formula, method, max. longitudinal piezo coefficient e [C/m2], maximum d33 over all directions [pC/N], maximum piezoelectric strain constant in shear [pC/N], absolute value of the hydrostatic piezoelectric modulus dh [pC/N], largest longitudinal piezoelectric voltage constant [mV m/N], max. thickness-mode k² [%]
wurtzite BeSe, r2SCAN meta-GGA, 0.36, 2.2, 2.9, 0.4, 32.1, 1.0